α-cristobalite SiO2(101) at a surface fluorine coverage of 4.9 nm⁻², surface Si atom (bonded to 3 O, and to C of the adsorbate; 1.4 Å below the adsorbate-free surface's top heavy atom) beside reacted CF2 (turned into CF3 (with F from the slab, on Si)), adsorbed at an areal density of 0.61/nm² | r²SCAN on r²SCAN+rVV10 geometries (remark: other products may be lower) | ground-state Bader charge of Si: 3.14 e | atoms-in-molecules (AIM) charge on Si with the core vacancy present and its charge counted: 3.06 e
TiN in Fm-3m, cleavage through a sheet of Si on Ti sites in the (100) plane, 2.79 Si per nm² or 1 per 4 primitive cells of the plane, neutral cell, cut between atomic planes 2.12 Å apart, with Ti and N outermost on both sides, with Si on the relaxed surface after cleaving | r2SCAN | Bader charge on Si: 2.69 e | shortest silicon-nitrogen distance: 1.819 angstrom | height h_Si above the highest host surface atom: -0.17 angstrom
hydroxylated wurtzite ZnO(0001) with a bridging OH density of 5.6 × 10¹⁴ cm⁻², Si atom (bonded to 3 H and Si, and to O of the surface) of intact adsorbed Si2H6, adsorbed at an areal density of 0.92/nm² | r²SCAN on r²SCAN+rVV10 geometries (remark: the slab has an unscreened polarization field; at best metastable, as a reacted form is lower; a bond of the surface opens) | ground-state Bader charge of Si: 2.56 e | atoms-in-molecules (AIM) charge on Si with the core vacancy present and its charge counted: 1.49 e | gain in QTAIM electron population of the adsorbate due to the core hole (exaggerates the charge transfer): 0.40
4H-silicon carbide, vacancy–chlorine complex (V_C–Cl_C), 4H polytype, charge +3, on the C site with 4 Si at 1.89 Å and the C site with 4 Si at 1.88 to 1.90 Å, atom: Si with 2 C at 1.91 Å and 1 Si at 2.33 Å, 1.4 Å from the defect | r2SCAN (remark: the vacancy's electrons may be shared out unevenly) | ground-state Bader charge of Si: 1.14 e | change in Si Bader charge relative to the perfect crystal: -1.59 e
clean β-Si3N4(0001) slab, surface Si atom (bonded to 3 N, and to O of the adsorbate; 0.3 Å below the adsorbate-free surface's top heavy atom; Si-N 1.70 to 1.78 Å, Si-adsorbate O 1.71 Å) beside intact adsorbed hexafluoroacetylacetone (enol), adsorbed at an areal density of 0.67/nm² | r²SCAN on r²SCAN+rVV10 geometries (remark: the surface is metastable, as it has a lower form; at best metastable, as a reacted form is lower) | ground-state Bader charge of Si: 3.08 e | atoms-in-molecules (AIM) charge on Si with the core vacancy present and its charge counted: 3.02 e
H–Si(100)(2×1) with one Si–H bond per dimer atom, surface Si atom (bonded to 3 Si, and to V of the adsorbate; 0.1 Å above the adsorbate-free surface's top heavy atom) beside the adsorbed product of the step Si-H* + V(NMe2)4 → Si-V(NMe2)3* + HNMe2, adsorbed at an areal density of 0.85/nm² | r²SCAN on r²SCAN+rVV10 geometries (remark: the product may have lower forms) | ground-state Bader charge of Si: -0.06 e | atoms-in-molecules (AIM) charge on Si with the core vacancy present and its charge counted: -1.32 e
bare CoSi2(111), ending in a Si-Co-Si trilayer, surface Si atom (bonded to 3 Co and 2 Si, and to Cl of the adsorbate; level with the adsorbate-free surface's top heavy atom; one of 2 alike) beside intact adsorbed GaCl3, coverage 0.91 per nm² | r²SCAN on r²SCAN+rVV10 geometries (remark: partly dissociated, with a bond stretched by over 18%; at best metastable, as a reacted form is lower) | ground-state Bader charge of Si: 0.88 e | atoms-in-molecules (AIM) charge on Si with the core vacancy present and its charge counted: -0.05 e
Ge(100)-(2×1) with one OH and one H coadsorbed on each dimer in a non-alternating arrangement along the row, Si atom (in SiH4, which has no bond to the surface; bonded to 4 H) of reacted Si2H6 (split into H3OSi (with OH from the slab, on Ge) and H4Si (with no bond to the surface)), adsorbed at an areal density of 0.78/nm² | r²SCAN on r²SCAN+rVV10 geometries (remark: other products may be lower) | ground-state Bader charge of Si: 2.59 e | atoms-in-molecules (AIM) charge on Si with the core vacancy present and its charge counted: 1.68 e | gain in QTAIM electron population of the adsorbate due to the core hole (exaggerates the charge transfer): 0.20